HSE06 gives Sn4Si2Ge5N (P1) (intermediate pair) a DOS within ~0.4 eV of EF of 0.170 states/eV per atom.
HSE06 gives MgRuNiGa (F-43m) a DOS within ~0.4 eV of EF of 0.299 states/eV per atom.
PBEsol predicts that Au substituting for Ag (next to 6 Ag and 6 Al) in NiAg2Al5 (R3m) (1 in 8) has a DOS within ~0.4 eV of EF of 0.428 states/eV per atom.
HSEsol predicts that a neutral missing tin atom (site 1 of 3) in Ca2RhPt3Sn4 (P-4m2) (supercell of 30 atoms) has a DOS within ~0.4 eV of EF of 0.424 states/eV per atom.
LDA predicts that a neutral V-on-Ni antisite in VNi2Al (P4/mmm) (32-atom cell) has a DOS within ~0.4 eV of EF of 0.876 states/eV per atom.
HSE06+D3(BJ) predicts that a phosphorus dopant on a selenium site (site 4 of 4) in Mo3ReSe8 (Imm2) (1/16 substitution) has a DOS within ~0.4 eV of EF of 0.126 states/eV per atom.
HSE06 predicts that a neutral Te vacancy (next to 3 Pb and 3 Sn) in Pb3CdSn2Te6 (Pm) (24-atom cell) has a DOS within ~0.4 eV of EF of 0.137 states/eV per atom.
HSEsol gives a neutral interstitial argon atom in ScZr4Se8 (R-3m) (supercell of 26 atoms) a DOS within ~0.4 eV of EF of 0.330 states/eV per atom.
TM predicts that a platinum dopant on a nickel site in Ir3Ni (P4/mmm) (1/8 substitution) has a DOS within ~0.4 eV of EF of 1.140 states/eV per atom.
HSE06 gives a neutral Mo-on-Mn antisite in Mo2CrMn3 (R-3m) (24-atom cell) a DOS within ~0.4 eV of EF of 0.807 states/eV per atom.
optPBE-vdW predicts that PdRh3Ni (Cm) has a DOS within ~0.4 eV of EF of 1.661 states/eV per atom.
r²SCAN+SOC gives a rhodium dopant on a titanium site in TiCoSi (P31m) (1/9 substitution) a DOS within ~0.4 eV of EF of 0.636 states/eV per atom.
MS-PBEl predicts that a manganese dopant on a silicon site (site 1 of 2) in Pd2Si (P-62m) (11.1% Mn-doped) has a DOS within ~0.4 eV of EF of 0.292 states/eV per atom, a spin polarization near EF of 5.58 %, a total magnetization of the cell of 4.693 μ_B and a maximum spin magnetic moment on a single atom of 4.140 μ_B.
BEEF-vdW predicts that a neutral missing tellurium atom (3-fold site) in Hf3PTe3 (P21/m) (supercell of 28 atoms) has a DOS within ~0.4 eV of EF of 0.447 states/eV per atom.
sX-LDA predicts that neutral antisite tellurium on the indium sublattice in a sheet of InSb2Te4 (supercell of 28 atoms) has a DOS within ~0.4 eV of EF of 0.331 states/eV per atom.
PBEsol gives Cr4VTe8 (P-3m1) a DOS within ~0.4 eV of EF of 0.589 states/eV per atom, a spin polarization near EF of 65.99 % and a maximum spin magnetic moment on a single atom of 2.959 μ_B.
AM05 gives Ti3Au2In (P4/mmm) a DOS within ~0.4 eV of EF of 1.212 states/eV per atom and a maximum spin magnetic moment on a single atom of 0.009 μ_B.
HSE06 gives Ca5LaAg4Ga2 (I4mm) (two solute atoms far from each other) a DOS within ~0.4 eV of EF of 0.557 states/eV per atom.
PBEsol gives a neutral Al vacancy (next to 8 Al, 1 Ca and 5 Ni) in CaNi5Al7 (Imm2) (26-atom cell) a DOS within ~0.4 eV of EF of 0.508 states/eV per atom.
r²SCAN+SOC gives a neutral Pd-on-Ir antisite (4-fold site) in Y2Ir3PdGa4 (P-4m2) (30-atom cell) a DOS within ~0.4 eV of EF of 0.538 states/eV per atom.
HSE06 gives neutral interstitial ruthenium in Fr2RuF6 (P-3m1) (supercell of 27 atoms) a DOS within ~0.4 eV of EF of 0.158 states/eV per atom, a spin polarization near EF of -74.78 %, a total magnetization of the cell of 4 μ_B and a maximum spin magnetic moment on a single atom of 1.368 μ_B.
LDA predicts that Na substituting for Ca in Ca2PdAu (P4/mmm) (1 in 16) has a DOS within ~0.4 eV of EF of 0.423 states/eV per atom.
r2SCAN gives a neutral Zn vacancy in Sc3Co2Zn3 (P-62m) (24-atom cell) a DOS within ~0.4 eV of EF of 0.715 states/eV per atom.
HSE06 predicts that a chlorine dopant on a tellurium site (site 1 of 2) in La4AsTe3 (I4/mmm) (8.33% Cl-doped) has a DOS within ~0.4 eV of EF of 0.429 states/eV per atom.
PBEsol predicts that neutral interstitial niobium in TaNbMo2P4 (P3m1) (supercell of 48 atoms) (remark: doubtful: a label or description may not fit the structure that was computed) has a DOS within ~0.4 eV of EF of 0.447 states/eV per atom.
r2SCAN gives a nickel dopant on a vanadium site (site 1 of 3) in V5S8 (C2/m) (1/10 substitution) a DOS within ~0.4 eV of EF of 0.512 states/eV per atom, a spin polarization near EF of 15.31 %, a total magnetization of the cell of 9.817 μ_B and a maximum spin magnetic moment on a single atom of 1.619 μ_B.
r²SCAN+SOC predicts that a neutral missing titanium atom (8-fold site) in Ti7Nb3Ga3Sb3 (P-62m) (supercell of 32 atoms) has a DOS within ~0.4 eV of EF of 0.826 states/eV per atom.
r²SCAN+rVV10 gives neutral antisite silicon on the gold sublattice in Mn4AuSiC2 (P-6m2) (supercell of 32 atoms) a DOS within ~0.4 eV of EF of 0.485 states/eV per atom, a spin polarization near EF of -37.26 %, a total magnetization of the cell of 39.11 μ_B and a maximum spin magnetic moment on a single atom of 2.659 μ_B.
r2SCAN gives neutral antisite calcium on the platinum sublattice (8-fold site) in Ca4Pt3Ag (R-3m) (supercell of 32 atoms) a DOS within ~0.4 eV of EF of 0.398 states/eV per atom.
r²SCAN+SOC gives a scandium dopant on a titanium site in TiIrSi (Pnma) (1/8 substitution) a DOS within ~0.4 eV of EF of 0.573 states/eV per atom.
HSE06 gives an iron dopant on a molybdenum site (site 2 of 2) in Mo3Ru5 (P-6m2) (16.7% Fe-doped) a DOS within ~0.4 eV of EF of 0.696 states/eV per atom.
BLYP gives Hf2Si (I4/mcm) a DOS within ~0.4 eV of EF of 0.479 states/eV per atom.